Calculated properties

rev-vdW-DF2 run on α-cristobalite SiO2(101) with 4.9 single silanols per nm², band of the Si-O stretch of OH bonded to Hf and Si (one mode per cell) at the reacting site before the step O-HfBr3* + H → O-HfBr2* + HBr (earlier: HfBr4 binds at O-H and loses Br as HBr), 1.6 nm² cell (remark: not checked against measurements; less sure, as it couples to atoms that were held) finished: IR band intensity per simulation cell (electric field along the surface normal) = 39 km/mol